Calculations on RhIrMoTa (Pmmm, no. 47) (on the lattice of WMoIrRh) with DFT (r2SCAN) yield a mean distance to the nearest neighbour of 2.746 Å and a mean distance from the Ta site to its 12 nearest neighbours of 2.749 Å. Calculations on AuBSe2 (I-42d) with DFT (r2SCAN) yield an onset of strong absorption (10 per μm) of 2.069 eV, a reflectance at 589 nm of 40.30 %, a refractive index at 589 nm of 4.401, an extinction coefficient at 589 nm of 0.563, a refractive index at 193 nm of 2.290 and an extinction coefficient at 193 nm of 1.675. With DFT-PBEsol, we obtain for Ag4CaP2 (Cmmm, no. 65) an energy of formation of -0.34 eV per atom. Calculations on Ca4RhGa3 (Pmm2) with PET-MAD-S 1.6 (machine-learned potential) yield a volume of 25.5 Å³ per atom. Calculations on Sr4In2Zn6Sn3Ge5 (Fmm2) with HISS (remark: doubtful) yield a density of states within about 0.4 eV of the Fermi level of 0.138 states/eV per atom. With MACE-MPA-0 (machine-learned potential), we obtain for Fe3Ni (R-3m) an energy of formation of 0.02 eV per atom. With HSEsol, we obtain for SrCF (C2/m) (-1.5% biaxial strain in the (001) plane) a calculated band gap of 4.98 eV. Calculations on Eu2O2Se (P-3m1, no. 164) with OFR2 yield a net moment of 2.40 μB per atom.